According to scalar-relativistic CCSD(T), an isolated pair of neutral Lu and Pb atoms (lowest electronic state found, classical scattering by the repulsive part of the potential, by centre-of-mass energy) (remark: not checked against measurements) has a cross section for momentum transfer at an energy of 100 eV of 5.93 Å² and a cross section for momentum transfer at an energy of 300 eV of 3.83 Å².